Calculated properties

At the HSE level, rhombohedral AlCdSbTe [R3m] shows a formation enthalpy of -0.42 eV per atom.